Simulation summary

Crystal & Case & Theory & Remark & Size of the electrostatic potential jump across an isolated WSiGeN4 layer strained to this lattice [V] & Change in the electrostatic potential step (top vacuum minus bottom vacuum) [mV] & Switchable 2D polarization (half the absolute change in out-of-plane dipole moment per unit area) [pC/m] & Interlayer binding energy (in AbBcBbA BaAcAaB stacking) [meV/Å²] & Sliding barrier (out of AbBcBbA BaAcAaB stacking) [meV per unit cell] & Sliding barrier per area (out of AbBcBbA BaAcAaB stacking) [meV/Å²] \\
\hline
bilayer of WSiGeN4 (N-Si-N-W-N-Ge-N from the bottom) sliding from AbBcBbA BaAcAaB to AbBcBbA CbBaBbC stacking & site letters run upward through the stack, cations lowercase and anions uppercase & r2SCAN+rVV10 & not checked against measurements & 0.501 & 88.8 & 0.393 & 30.41 & 45.69 & 6.085 \\